First-principles data

Crystal  Space group  System  Theory  Result
orthorhombic LaRuC<sub>2</sub>  Cmcm, #63  -  SCAN  density of states within about 0.2 eV of the Fermi level 0.548 states/eV per atom
orthorhombic Sr<sub>2</sub>Ru<sub>4</sub>Si<sub>2</sub>AsP  Amm2, #38  -  mBEEF  density of states within about 0.2 eV of the Fermi level 0.458 states/eV per atom
WRuSiGe3  Amm2  -  PBEsol  density of states within about 0.2 eV of the Fermi level 0.602 states/eV per atom; shear modulus (Hill average) 89.41 GPa; Young's modulus (Hill average) 230.3 GPa; Drude plasma energy (mean over directions) 4.207 eV; resistivity times mean free path, ρλ (mean over directions) 11.22 10⁻¹⁶ Ω m²; Poisson's ratio (Hill average) 0.288
trigonal InAl<sub>3</sub>N<sub>2</sub>As<sub>2</sub>  P3m1, #156  at 10 GPa  vdW-DF3-opt1  density of states within about 0.2 eV of the Fermi level 0.086 states/eV per atom
trigonal Ti<sub>3</sub>SSe<sub>5</sub>  P3m1, #156  -  optPBE-vdW  density of states within about 0.2 eV of the Fermi level 0.308 states/eV per atom
trigonal HfZr<sub>2</sub>TaN<sub>4</sub>  P3m1, #156  -  WC  density of states within about 0.2 eV of the Fermi level 0.351 states/eV per atom
orthorhombic Ti<sub>2</sub>Cr  Cmcm, #63  -1% biaxial strain in the (001) plane  PBEsol  density of states within about 0.2 eV of the Fermi level 1.333 states/eV per atom; energy relative to the unstrained cell 1.405 meV/atom; mean in-plane stress, positive in tension -1.981 GPa
orthorhombic BiCuO<sub>4</sub>  Cmmm, #65  -1% biaxial strain in the (001) plane  r²SCAN  density of states within about 0.2 eV of the Fermi level 0.382 states/eV per atom; energy relative to the unstrained cell 1.776 meV/atom; mean in-plane stress, positive in tension -2.524 GPa